DFT results

1. AsOF (P2₁, No. 4), initialized in the P21 phase: SevenNet-0+D3(BJ) (machine-learned potential) volume 16.9 Å³/atom